Simulation summary

crystal & symmetry & case & method & remark & result & measured \\
\hline
trigonal InAl₂Si₃C₃N₃ & P31m & - & PBEsol+D3 & doubtful: it includes the strain energy of another functional's geometry & ΔE_mix vs. P3m1 AlSiCN and P3m1 InSiCN -14.84 meV atom⁻¹ & - \\
orthorhombic CuPd₂Mg₅ & Pbam & Al replacing Mg (13-fold site), 1/20 substitution & r2SCAN+rVV10 & - & ΔE_sub -0.4 eV & - \\
CdAg5Al10 & Cm & far pair & DFT-LDA & - & N(E) within ~0.4 eV of EF 0.341 states/eV per atom & - \\
VAu3 & P4/nmm & (100) surface, 6.2 Å film & DFT-LDA & doubtful: it includes the strain energy of another functional's geometry & surface formation energy 1.9 J/m² & - \\
tetragonal GaPd₅P & P4/mmm & - & DFT (r2SCAN) & - & a-axis lattice constant 3.899 Å; length of lattice vector c 6.795 Å & a = 3.871, c = 6.735 Å (tetragonal) \\
tetragonal AlZnY₂ & P4/mmm & - & DFT (r2SCAN) & - & heat of formation -0.4 eV per atom & - \\
rhombohedral GaCdAsS & R3m & Cl replacing S, 1/13 substitution & DFT (r2SCAN) & - & a-axis lattice constant 4.067 Å; length of lattice vector c 20.29 Å; average distance from the dopant site to its 4 nearest neighbors 2.726 Å; ΔV/V (per-atom volumes) 1.276 % & - \\
sphalerite-type CdSe & - & Pb replacing Cd, 1/16 substitution & r2SCAN+rVV10 & - & ΔE_sub 0.9 eV & - \\
CoCu5Sn6 & R-3 & (11-20) surface, 7.0 Å film & HSE03 & - & calculated band-gap energy 0.0 eV & - \\
rhombohedral Fe₇Nb₆ & R3̄m & Hf replacing Nb (8-fold site), 16.7% Hf doping & PBEsol+DMFT & - & maximum long-time d-shell magnetic moment in the paramagnetic phase 0.780 μB; maximum short-time (τ = 0) d-shell moment 1.946 μB & - \\
rhombohedral LuYO₃ & R3̄ & - & MACE-MPA-0 (machine-learned potential) & without LO-TO splitting & top zone-centre optical mode 577 1/cm & - \\
orthorhombic Sc₄TeSe₃ & Pmmm & neutral Sc vacancy defect (site 3 of 3), 32-atom host supercell & hybrid DFT (HSE06) & - & N(E) within ~0.4 eV of EF 0.477 states/eV per atom & - \\
orthorhombic AuNi₂La₂ & Cmmm & Ba replacing La, 25% Ba doping & WC & - & N(E) within ~0.4 eV of EF 0.779 states/eV per atom & - \\
tetragonal Sn₄MnTe₅(110) surface & I4 & film thickness 6.9 Å & DFT (r2SCAN) & not the ground state & ⟨dNN⟩ 2.851 Å; height difference between the highest and lowest nuclei in the film 5.045 Å; minimum atomic pair distance r_min 2.749 Å & - \\
tetragonal Pt₂Fe₃ & I4/mmm & - & DFT (PBEsol) & doubtful: it relaxed to a cell whose proportions differ from the given one's by over 8% & heat of formation -0.1 eV per atom & - \\
TaFePt2 & P4/mmm & Zn substituting for Fe, 1 in 8 & PET-OMat-S (machine-learned potential) & - & ΔE_sub 0.4 eV & - \\
Ba4Sn3GeO12 & P1 & - & r2SCANh & - & calculated band-gap energy 3.7 eV & - \\
cubic AlCo₂Ru(110) surface & Fm3̄m & film thickness 6.1 Å & hybrid DFT (HSE06) & doubtful & electron work function 4.8 eV & - \\
cubic ZrSr₆O₈ & Fm3̄m & - & B3PW91 & - & volume per atom 18 Å³/atom & - \\
orthorhombic BiSrAs(001) surface & Cmcm & film thickness 6.5 Å & DFT (r2SCAN) & doubtful & N(E) within ~0.2 eV of EF 0.670 states/eV per atom & - \\
hexagonal CuPdCa₂P₂ & P6̄m2 & neutral Ca vacancy defect, 24-atom cell, μi = μi(pure element) & AM05 & doubtful: it includes the strain energy of another functional's geometry & E_f 4.1 eV & - \\
cubic IrV₂Ti & F4̄3m & - & DFT (PBEsol) & without LO-TO splitting & top zone-centre optical mode 299 1/cm & - \\
Pt6Zn8Al & R-3 & (0001) surface, 10.3 Å film & DFT (PBEsol) & - & calculated band-gap energy 0.0 eV & - \\
monoclinic Al₃Ti₂Hf₄C₃ & C2/c & - & AM05 & - & N(E) within ~0.4 eV of EF 0.381 states/eV per atom & - \\